Computed values

HSE gives an O vacancy with added H near the interface of SiO2 on GaN(1-100) (0.7 Å into the amorphous SiO2 from interface 1) (remark: one site in one model; shallow levels aren't counted; the passivant doesn't stay bonded at the defect) a lowest-energy charge state with the Fermi level at the GaN valence band edge of 3 e and a stable charge q at the GaN conduction-band edge Fermi level position of 1 e.